1. LiYbW2O8 (P2/c): B3LYP total (electronic + ionic) dielectric constant 14.9 [observed: LiYbW2O8 (phase not stated): static permittivity 19.7 (ceramic, microwave frequency)]
2. magnesium tantalate (P42/mnm): PBEsol enthalpy of formation -2.92 eV atom⁻¹